[rev-vdW-DF2] Sn2GeBr6 (space group P-31m): compression modulus = 16 GPa
[MACE-MPA-0+D3(BJ) (machine-learned potential)] Li2O4Se (space group P4122, #91): compression modulus = 87 GPa
[PET-MAD-S 1.6 (machine-learned potential)] InPt2Ti2 (space group P4/mbm, #127): compression modulus = 146 GPa
[PET-OMat-S (machine-learned potential)] Pt8Ru (space group I4/mmm, #139): compression modulus = 239 GPa